Calculated properties

Within r2SCAN meta-GGA, V$_8$Ga$_3$ (space group C2/m) is found to have a states at the Fermi level of 0.70 per eV per atom.
Within r2SCAN meta-GGA, SrCoGe$_3$ (space group I4mm) is found to have a colour CIELAB (L*) of 77, a colour CIELAB (a*) of 0.00, a colour CIELAB (b*) of -1 and a colour CIELAB (C*) of 1.
C$_{26}$H$_{22}$Ag$_2$F$_{14}$O$_4$S$_2$ (space group P-1) was studied in r2SCAN+rVV10, where its bulk over shear modulus equals 2.50, its longitudinal sound speed equals 3.13 km/s, its transverse sound speed equals 1.60 km/s, its mean sound speed equals 1.79 km/s, its Debye temperature equals 243 K and its minimum lattice thermal conductivity equals 0.73 W/(m K).
VCu$_4$Au$_5$ (space group P4/mmm) was studied in r2SCAN meta-GGA, where its nearest neighbours (Cu–Au) equals 2.67 Å and its nearest neighbours (V–Au) equals 2.80 Å.
Within HSE06 hybrid DFT, C$_{12}$H$_7$N$_2$O$_7$Pr (space group Cc) (remark: 4f levels left out) is found to have a theoretical band gap of 3.04 eV.
Hf$_2$PtN (space group Cmcm) was studied in r2SCAN meta-GGA, where its mean Bader charge (Hf) equals 1.75 e, its mean Bader charge (Pt) equals -1.50 e and its mean Bader charge (N) equals -2.00 e.
Within r2SCAN meta-GGA, Sr$_2$Ni$_5$Ge$_4$ (space group C2/m) is found to have a unscreened plasma energy of free electrons of 3.19 eV, a least unscreened plasma energy over polarisations of 1.98 eV, a lowest plasmon of 14.48 eV, a plasmonic quality −ε1/ε2 at 633 nm of 0.23, a sunlight absorbed by an opaque piece of 45 % and a daylight through a 10 nm film of 37 %.
Ca4BiNSe (space group Cmcm) was studied in r2SCAN+rVV10, where its nearest neighbours (Ca–N) equals 2.36 Å, its nearest neighbours (Ca–Bi) equals 3.11 Å and its nearest neighbours (Ca–Se) equals 3.15 Å.
Nb2FeB2 (space group Immm) was studied in r2SCAN meta-GGA, where its nearest neighbours (B–B) equals 1.82 Å, its nearest neighbours (Fe–B) equals 2.20 Å and its nearest neighbours (Nb–B) equals 2.41 Å.
Within r2SCAN+rVV10, C8H12Cu2O8P2 (space group P21/c) is found to have a mean Bader charge (Cu) of 1.27 e, a mean Bader charge (H) of 0.26 e, a mean Bader charge (C) of -0.20 e, a mean Bader charge (P) of 3.64 e and a mean Bader charge (O) of -1.42 e.
In$_2$TaBr$_6$ (space group P-1) was studied in r2SCAN+rVV10 shifted to the HSE06 gap, where its refractive index at long wavelengths equals 2.30, its electronic permittivity equals 5.27, its refractive index at 589 nm equals 2.37, its birefringence at long wavelengths equals 0.114, its birefringence at 589 nm equals 0.239 and its onset of direct absorption at 1 per μm equals 1.36 eV.
BaAu$_2$In (space group Pnma) was studied in r2SCAN meta-GGA, where its interband ε2 (0.5 eV) equals 58, its interband ε2 (0.75 eV) equals 60, its interband ε2 (1 eV) equals 45, its interband ε2 (1.25 eV) equals 25, its interband ε2 (1.5 eV) equals 19 and its interband ε2 (2 eV) equals 14.
Within r2SCAN meta-GGA, Y$_2$ZrIr$_2$In$_3$ (space group Amm2) is found to have an energy of formation of -0.73 eV/atom.
hexagonal Laves phase MgCo$_2$ was studied in r2SCAN meta-GGA, where its permittivity at 633 nm (ε1) equals -8.7 and its permittivity at 633 nm (ε2) equals 16.
ZnCl$_2$·3H$_2$O (space group P-1) was studied in r2SCAN+rVV10 shifted to the HSE06 gap, where its refractive index at long wavelengths equals 1.59, its electronic permittivity equals 2.54, its refractive index at 589 nm equals 1.61, its birefringence at long wavelengths equals 0.042, its birefringence at 589 nm equals 0.044 and its Abbe number equals 52.
Sr$_2$CoSbN (space group P4/mmm) was studied in r2SCAN meta-GGA, where its density equals 5.31 g/cm³.